Simulation summary

formula & symmetry & case & functional & remark & result \\
\hline
Al$_3$As$_4$In$_3$Sb$_2$ & P2, no. 3 & Mg at the In position (Mg$_{\mathrm{In}}$) (next to 2 As and 2 Sb), 1 of 6 replaced & GGA-PBEsol & doubtful & substitution energy -0.02 eV \\
Ag2TcBr6 & R-3 & - & HSE & doubtful: the cells may be in different spin or electronic states, so their differences needn't come from the stated change & DOS within ~0.2 eV of E$_F$ 0.623 states/eV per atom \\